The etch step (*Ge)GeH(OH)2 + HF(g) + H2O(g) → *GeH + GeHF(OH)2(g) + H2O(g) (HF breaking the last Ge-Ge back bond, with H2O as the proton's relay) on H-terminated Ge(111) (one H per surface Ge atom) (1.25 nm² cell) was studied in r2SCAN+rVV10, where its ZPE correction to the activation energy from the adsorbed state equals -0.04 eV, its ZPE correction to E$_{TS}$ (referenced to the separated reactants) equals 0.16 eV, its ΔE$_{ZPE}$ (coadsorption of both molecules, before reaction) equals 0.21 eV and its vibrational zero-point energy of the separated products relative to that of the separated reactants equals -0.01 eV.
A W atom (bonded to 2 O and 2 Cl, and to O of the surface) of intact adsorbed WO2Cl2 on α-cristobalite SiO$_{2}$(101) slab with single (Q3) silanols at a coverage of 4.9 nm⁻² (coverage 0.61 per nm²) was studied in PBEsol ΔSCF on r2SCAN+rVV10 geometries (remark: not checked against measurements; less sure for a transition metal in a compound), where its W 4f7/2 core-level shift (CLS) referenced to W with 2 O and 2 Cl neighbors in the free WO$_{2}$Cl$_{2}$ molecule equals -0.72 eV.
The reaction Zr* + 4 F* + 2 Hdmae(g) → Zr vacancy + ZrF2(dmae)2(g) + 2 HF(g) (dmae = 2-dimethylaminoethoxide) at a top Zr atom (originally bonded to 6 F; already out on the surface, 6.4 Å from its lattice site) on fluorinated monoclinic ZrO2(-111), with 18.0 F per nm² (in a rebuilt form of the surface, 1.33 nm² cell) was studied in ωB97M-V//r2SCAN+rVV10 (remark: r2SCAN+rVV10 missed its lab check on which materials etch; the surface has many rebuilt forms, and lower ones may exist; the surface is metastable, as it has a lower form), where its overall reaction energy per atom removed equals 2.18 eV.
Pt$_{i}$ in wurtzite gallium(III) nitride (charge +1, spin 1/2, about C1 symmetry, nucleus: N with 3 Ga at 1.90 to 2.10 Å and 1 Pt at 1.95 Å, 1.95 Å from the atom with the most spin) was studied in DFT-HSE06, where its principal component of A(¹⁴N) with the smallest absolute value equals -2.79 MHz, its intermediate-magnitude principal value of the ¹⁴N hyperfine tensor equals -3.25 MHz, its ¹⁴N hyperfine A-tensor eigenvalue with the largest absolute value equals 45.8 MHz and its core-polarization correction to the ¹⁴N Fermi-contact hyperfine coupling equals -16.6 MHz.
The reaction Pb* + 2 F* + 2 PMe3(g) → Pb vacancy + PbF2(PMe3)2(g) at a top Pb atom (originally bonded to 7 F) on β-PbF2(111) (1.35 nm² cell) was studied in RPBE//r2SCAN+rVV10 (remark: not checked against measurements; the vacancy's form may be peculiar to r2SCAN+rVV10), where its overall reaction energy per atom removed equals 2.16 eV.
Within PBE0-D3(BJ)/SMD//B3LYP-D4 with 12 explicit outer waters, [Y(C$_{2}$HO$_{4}$)(H$_{2}$O)$_{6}$]²⁺(aq) + H$_{2}$O(aq) ⇌ [Y(C$_{2}$O$_{4}$)(H$_{2}$O)$_{7}$]⁺(aq) + H⁺(aq) (ligand, in any protonation state: oxalate) (remark: the same calculation in ωB97M-V/SMD missed its lab check; the method's mean absolute error on like measurements is 2.2 log units) is found to have a pK_a at 25 °C of -0.6.
Within HSE06 on r2SCAN geometries, an H atom (neighbours Zn at 1.73 Å (which has 3 O), Ga at 1.76 Å (4 O); nearest O at 2.48 and 2.51 Å) at an O vacancy with one H 2.8 Å away (charge -1; as H on metal; the missing O was bonded to 2 Ga and 1 Zn; the metals nearest to the vacant site are Ga at 1.5 Å, Ga at 1.5 Å, Zn at 2.6 Å, Ga at 3.5 Å and Zn at 3.5 Å) in a-GaZnO (Ga:Zn = 2:1) (remark: such values missed their lab check, which had only other elements; a learned potential made the glass; metals trap two of the electrons) is found to have a C_Q(²H) of -0.036 MHz and an electric-field-gradient (EFG) asymmetry η of 0.80.
Within rev-vdW-DF2, acetylacetone (enol) adsorbed on bare Ru(10-10) (coverage 1.09 per nm², intact) (remark: the same calculation in r2SCAN+rVV10 missed its lab check) is found to have a binding energy to the surface (negative if bound) of -2.17 eV.
The etch step (*Si)(*SiH)2SiI + I(g) → (*SiH)2SiI2 + *Si• (I• breaking the Si-Si back bond) on Si(110) with one H on each top Si atom (1.25 nm² cell) was studied in RPBE//r2SCAN+rVV10 (remark: not checked against measurements; without the halogen atom's spin-orbit coupling), where its reactant adsorption energy before reaction (negative means binding) equals -0.26 eV and its ΔE from the separated reactants to the product equals 0.04 eV.
Within HSE06 (partly with r2SCAN force constants) + T-matrix and Boltzmann transport, interstitial Mg in wurtzite AlN (P63mc) (neutral, 1e20 defects/cm³) (remark: the same calculation in r2SCAN missed its lab check) is found to have an average inverse relaxation time for phonon-defect scattering at 2 THz (force-constant change ΔK only) of 0.96 ns⁻¹, an average inverse relaxation time for phonon-defect scattering at 3 THz (force-constant change ΔK only) of 7.2 ns⁻¹, an average inverse relaxation time for phonon-defect scattering at 4 THz (force-constant change ΔK only) of 69 ns⁻¹, an average inverse relaxation time for phonon-defect scattering at 6 THz (force-constant change ΔK only) of 200 ns⁻¹, an average inverse relaxation time for phonon-defect scattering at 8 THz (force-constant change ΔK only) of 210 ns⁻¹ and an average inverse relaxation time for phonon-defect scattering at 12 THz (force-constant change ΔK only) of 230 ns⁻¹.
Within ωB97X-D3(BJ), the gas-phase protolysis Pt(CH3)(cod)F + HF → Pt(cod)F2 + CH4 (cod: 1,5-cyclooctadiene) is found to have a d(Pt–F) of the new bond in the first product of 1.94 Å, a MBO of the newly formed Pt–F bond in product 1 of 0.66, a Pt Hirshfeld charge (first product) of 0.53 e, a H-C distance (new bond, second product) of 1.10 Å and a MBO(H–C) for the new bond in the second product of 1.00.
A vanadium atom occupying a niobium lattice site in rhombohedral LN (R3c, no. 161) was studied in G0W0 from r2SCAN + r2SCAN relaxation energies (remark: less sure for a partly filled d or f shell; the carriers may be the host's own; a charge may not be stable; the host's gap is unsure; not converged with the cell's size; not checked against measurements), where its (+4/+3) thermodynamic transition level above the valence band edge equals 1.07 eV and its (+3/+2) thermodynamic transition level above the valence band edge equals 0.92 eV.
The ligand transfer O* + BF3 → O-BF2* + F*, which hands F to a top Zr atom (originally bonded to 6 O) on clean monoclinic ZrO$_{2}$($\bar{1}$11) surface (1.33 nm² cell) was studied in HSE06-D3(BJ)//r2SCAN+rVV10 (remark: not checked against measurements; the ligand ends on another atom), where its ΔE from the separated reactants to the product equals -2.09 eV and its lowest reaction energy found among the sites, separated reactants to product equals -2.17 eV.
Within DFT-r2SCAN, H$_{i}$–Li$_{Ga}$ in monoclinic gallium(III) oxide (on the Ga site with 4 O neighbours at a mean 1.84 Å, net spin 1 μB at charge 0 and 0 μB at charge -1) (remark: such energies were too low in their lab check) is found to have a vertical luminescence energy for conduction-band electron capture, initial defect charge 0 of 1.27 eV.
Within DFT-HSE06, N on O's site near the interface of SiO2 on Si(001) (0.3 Å into the Si from interface 2, at a site bonded to 2 Si) (remark: one site in one model; this method missed its lab check) is found to have an ε$_{vert}$(0→-1) − E$_{V}$(Si) of 0.45 eV, an ionic relaxation energy in charge state -1 after a vertical transition from charge state 0 of 0.11 eV, an ε$_{vert}$(-1→0) − E$_{V}$(Si) of 0.25 eV, an ionic relaxation energy in charge state 0 after a vertical transition from charge state -1 of 0.09 eV and an offset ΔQ of the potential energy minima in the configuration coordinate diagram, 0/-1 of 1.1 amu^½ Å.
An O atom (bonded to 3 In at 2.09 to 2.21 Å) (the lower in coupling of 2 such) in a-In–Ga–Zn–O with cation ratio In:Ga:Zn = 10:1:1 (defect-free, quenched sample 5) was studied in DFT-r2SCAN (remark: such values missed their lab check; a learned potential made the glass), where its NQCC C_Q for ¹⁷O equals 3.21 MHz and its electric-field-gradient (EFG) asymmetry η equals 0.57.